Calculated properties

With r²SCAN+rVV10, we obtain for P4132 Nb3Al2C(110) on P-3m1 SiTe2(0001) a work of interfacial separation of 2.08 J/m², a shortest interfacial contact distance of 2.59 Å and a Φ(Nb3Al2C) − Φ(SiTe2) of -1.08 eV.
With DFT (r2SCAN), we obtain for TiGa3 on Si(111) an interfacial energy γ of 1.07 J/m².
With DFT (r2SCAN), we obtain for a film of W on GaSb(100) an interfacial energy γ of 1.92 J/m².
With r²SCAN+rVV10, we obtain for CaCd2Sb2(0001) with an YAg(110) overlayer (remark: this method failed a lab check: work of separation) a work of interfacial separation of 1.65 J/m².
With r²SCAN+rVV10 with HSE06 band edges, we obtain for Ti2C(110) deposited on RbI(110) (remark: this method failed a lab check: a barrier's change between two metals on one substrate) an n-type barrier height of 0.64 eV and a p-type barrier height of 3.96 eV.
With r²SCAN+rVV10, we obtain for a Ru(0001)/In2O3(110) (bixbyite type) stack (remark: this method failed a lab check: a work of adhesion's change between two substrates) a work of separation (WoS) of 2.09 J/m², a W_ad (capped at 2γ_metal) of 2.09 J/m² and a contact angle of 111 °.
With DFT (r2SCAN), we obtain for the largely disordered La/amorphous HfSiO4 interface, with 2 interfacial O atoms per nm² (remark: a learned potential made the glass; this method failed its lab check) a WF_eff of 3.447 eV.
Calculations on a film of Nb on ZnS(001) with DFT (r2SCAN) yield an interfacial energy γ of -0.59 J/m².
With r²SCAN+rVV10, we obtain for tetragonal MoO2(101) with a RhTe(10-10) overlayer a work of interfacial separation of 0.75 J/m² and a shortest interfacial contact distance of 2.75 Å.
Calculations on P6/mmm NbAu2(11-20) on Cmc21 Ca3Ti2O7(100) with r²SCAN+rVV10 yield a shortest interfacial contact distance of 1.91 Å and an interface dipole potential of 2.99 eV.
Calculations on SrZnO2(100) with a NbSb2(001) overlayer with r²SCAN+rVV10 (remark: this method failed a lab check: work of separation) yield a work of interfacial separation of 1.44 J/m².
Calculations on the amorphous Al0.7La0.3O1.5–4H-SiC interface with dielectric-dependent PBE0 (remark: a learned potential made the glass) yield a calculated band-gap energy of the gate insulator of 6.485 eV.
With r²SCAN+rVV10, we obtain for I4/mmm TiAl3(001) on P-421m AgYTe2(100) (remark: this method failed a lab check: work of separation) a work of interfacial separation of 1.53 J/m².
Calculations on cubic ZnS(110) with a TiSe2(0001) overlayer with r²SCAN+rVV10 (remark: this method failed a lab check: work of separation) yield a work of interfacial separation of 0.24 J/m².
With DFT (r2SCAN), we obtain for Zn on ZnS(001) an interfacial energy γ of 0.73 J/m².
With DFT (r2SCAN), we obtain for a film of V3Pd on ZnO(0001) an interfacial energy γ of -0.92 J/m².
With DFT (r2SCAN), we obtain for Zr substituting for Ni at the NiSi(010)/Si(001) interface (1.69×10¹⁴ atoms/cm²) (remark: another sort of site lies lower; a nearly equal site gives another shift; a lone dopant may differ; an idealized interface; this method failed its lab check) an E_seg (relative to bulk NiSi) of -1.72 eV and a dopant-induced shift of the electron Schottky barrier of 0.08 eV.
With r²SCAN+rVV10, we obtain for a Cr(110)/rhombohedral perovskite-structured LaAlO3(11−20) stack an equilibrium interfacial distance d_0 of 1.48 Å.
With a dielectric-dependent hybrid + SOC, we obtain for the BaZr0.75Ti0.25O3/LaLuO3 heterojunction (substrate: BaZr0.75Ti0.25O3(001)) (remark: this method failed a lab check: barrier for electrons) a CBM of LaLuO3 relative to BaZr0.75Ti0.25O3 of 2.796 eV.
Calculations on the amorphous Ta0.6Ti0.4O2.3–4H-SiC interface with DFT (r2SCAN) (remark: a learned potential made the glass) yield a ρ (insulator) of 5.520 g cm⁻³ and an insulator's high-frequency relative permittivity ε_∞ of 4.055.
Calculations on Y in place of Ti at the interface of Ti5Si3(10-11) on Si(001) (1.69×10¹⁴ per cm²) with DFT (r2SCAN) (remark: the contact is strongly strained; an idealized interface; this method failed its lab check) yield an E_seg (relative to bulk Ti5Si3) of -1.35 eV.
With r²SCAN+rVV10, we obtain for a W(110)/pseudobrookite-structured Ta3N5(011) stack (remark: this method failed its lab check) a work of separation (WoS) of 2.58 J/m², a W_ad (capped at 2γ_metal) of 2.58 J/m² and a contact angle of 110 °.
With a dielectric-dependent hybrid + SOC, we obtain for the β-Al0.75In0.25GaO3/β-(Al0.375Ga0.625)2O3 heterojunction (substrate: β-Ga2O3(010)) (remark: this method failed a lab check: barrier for holes) a VBM of β-Al0.75In0.25GaO3 relative to β-(Al0.375Ga0.625)2O3 of -0.001 eV.
Calculations on ErAuSn(110) with a NbTe4(100) overlayer with r²SCAN+rVV10 yield a shortest interfacial contact distance of 2.85 Å and an interface dipole potential of 0.71 eV.